Q: What does PET-MAD corrected by r²SCAN, by classical dynamics give for wittichenite BiCu3S3 (element: Cu, temperature: 600, vacancies: 0)?
A: The logarithm of the copper tracer diffusion coefficient D* (or its upper limit) in the pristine crystal at 600 K is -5.67 log₁₀ of cm²/s, the log₁₀ Cu-ion conductivity (or upper bound) of the defect-free crystal at 600 K from MD with a DFT-corrected potential is -0.48 S/cm and the Arrhenius barrier E_act for Cu diffusion in the ideal crystal, by MD with a DFT-corrected force field is 0.32 eV.